Simulation summary

tetragonal LaRh2B (#129) (no spin) was studied in DFT-r2SCAN, where its volumetric mass density equals 8.52 g cm⁻³, its atomisation energy per atom equals 5.91 eV/atom and its density of states at the Fermi level equals 0.20 per eV per atom. Sc3Mn2Co4Sb5 (P-4) was studied in DFT-r2SCAN, where its volumetric mass density equals 6.74 g cm⁻³, its formation energy ΔEcp relative to the most competing phases equals 108 meV atom⁻¹, its atomisation energy per atom equals 4.05 eV/atom and its density of states at the Fermi level equals 0.52 per eV per atom. pyrite-type PtAs2 was studied in DFT-PBEsol, where its volumetric mass density equals 10.71 g cm⁻³. Experimentally, it has a density of 10.6 g/cm³ (sperrylite, natural mineral). monoclinic SrBiF5 (#15) was studied in DFT-PBE, where its calculated VBM–CBM gap equals 4.64 eV.